InGaZnO4 quenched into the amorphous state at 270 K ps⁻¹, O atom (bonded to 2 In, 1 Ga and 1 Zn; 2.77 Å from the defect) at an O vacancy (charge 0; the missing O was bonded to 2 In and 1 Zn; nearest metals Zn at 1.7 Å, In at 1.8 Å, In at 2.3 Å, Ga at 3.2 Å and Ga at 3.2 Å) | LAK on r2SCAN geometries (remark: such values missed their lab check; a learned potential made the glass) | ¹⁷O quadrupole coupling C_Q (eQV_zz/h): -2.78 MHz